Computed values

[harmonic transition-state theory on optB88-vdW//rev-vdW-DF2] the reaction Ti(CH3)2Cp2* → Ti(CH3)2(Cp)* + (Cp)* on Si-terminated C54-TiSi2(111) precovered with 8.8 Si per nm², 1.82 nm² cell (remark: the same calculation in rev-vdW-DF2 missed its lab check on clean surfaces' barriers; a pose with a barely broken bond is lower; an adsorbed state may be short-lived; the search may have missed a lower arrangement of the layer; may be too fast, as any rise to the separated fragments isn't counted): 200 °C forward rate constant, log10(k/s⁻¹) = -1.2, 300 °C forward rate constant, log10(k/s⁻¹) = 1.1, 400 °C forward rate constant, log10(k/s⁻¹) = 2.8